Cs1 Pd2 Te3 (R-3m, No. 166), (0001) facet
functional: r2SCAN meta-GGA
surface energy: 0.10 J/m²

AcCoSi3 (I4mm), (112) surface, no spin
functional: r2SCAN meta-GGA
surface energy: 1.13 J/m²

Al1 Ba2 Sb1 Te2 (Pnma, No. 62), (100) facet
functional: r²SCAN+rVV10
surface energy: 0.56 J/m²

YZrRe3Os (P63mc), (10-11) surface
functional: r2SCAN meta-GGA
surface energy: 2.71 J/m²

Mn5Si3-type Ti5Si3, (10-12) facet
functional: DFT (PBEsol)
surface energy: 2.27 J/m²

Al1 Lu2 Ru1 (Amm2, No. 38), (111) facet
functional: r2SCAN meta-GGA
surface energy: 1.28 J/m²

C1 N1 Zr6 (P-31c, No. 163), (0001) facet
functional: r2SCAN meta-GGA
surface energy: 2.03 J/m²

Bi1 La2 Li1 O6 (P21/c, No. 14), (11-3) facet
functional: r2SCAN meta-GGA
surface energy: 0.96 J/m²